DFT results

LDA run on In2Bi3Sb [P-6m2] (remark: doubtful: the k-mesh, or the interpolation on it, may be too coarse) finished: average volume per atom = 29 Å³ per atom